Simulation summary

| crystal | space group | case | method | result |
|---|---|---|---|---|
| rhombohedral HgCdO2 | R3m | lattice fixed to that of HgZnO2 | GGA-PBEsol | minimum optical phonon frequency ω_min at the Γ point (imaginary modes negative) -67.58 cm⁻¹ |
| tetragonal MgZn4O5 | I-4m2 | ε_[001] = -0.75%, uniaxial | r2SCAN meta-GGA | average transverse strain 0.322 % |
| Li4RuIrO6 | C2 | - | GGA-PBEsol | net magnetization 0.25 Bohr magnetons per atom |
| monoclinic In3P2As | Cm | - | r2SCAN meta-GGA | hole effective mass mh* harmonically averaged over directions 0.159 m_0 |
| Sb2Te3 | R-3m | - | PBE+D3(BJ) | elastic stiffness coefficient c44 38.85 GPa; Poisson's ratio νH in the Hill approximation 0.232 |
| monoclinic FeCoB2 | Cc | - | r2SCAN meta-GGA | net magnetization 0.29 Bohr magnetons per atom |
| trigonal Cr3TaCN3 | P3m1 | ε_[0001] = -1.6%, uniaxial | GGA-PBEsol | mean density of states in a window of roughly ±0.2 eV centred on EF 0.420 states/eV per atom; total energy per atom referenced to zero strain 5.219 meV per atom; tension-positive uniaxial stress -11.96 GPa |
| lead sulfide | - | 2D form | LAK | calculated direct gap Eg,dir 2.542 eV |
| orthorhombic Li2AgAlN2 | Pmn21 | P = 12 GPa | PBE0@PBE | calculated direct gap Eg,dir 1.973 eV |
| rhombohedral La5AlO9 | R3 | - | GGA-PBE | theoretical density 5.957 g/cm3; average nearest-neighbour interatomic distance 2.175 Å; unit-cell parameter a 6.566 Å; cell parameter along the c axis 19.39 Å; avg. NN distance at the Al site (4 neighbors) 1.809 Å |
| orthorhombic Ag2MgGeS4 | Aem2 | - | MACE-MPA-0+D3(BJ) (machine-learned potential) | arithmetic mean of the Voigt and Reuss shear moduli 12.92 GPa; VRH-averaged elastic modulus E 36.10 GPa; highest phonon frequency at q = 0 for the cell used in the calculation 393.1 cm⁻¹; ΔE vs. I-4 order 10.38 meV per atom |
| monoclinic cadmium metastannate | C2/m | - | GGA-PBE | me* 0.14 m_0 |